monoclinic LaCuMgSe₃ (#11), absolute temperature 300 K by DFT-r2SCAN => lattice thermal conductivity 1.8 W/mK, isotopically pure lattice thermal conductivity 1.8 W/mK, phonon thermal conductivity κ_ph in grains of size 100 nm 1.3 W/mK, lattice heat diffusivity 1.1 mm²/s, ρc_v 1.73 MJ/(m³ K), specific-heat-weighted anharmonic phonon linewidth in percent of frequency 3.8